KMnH3 (Pm-3m) | DFT-LDA | magnetic moment 0.78 μ_B/atom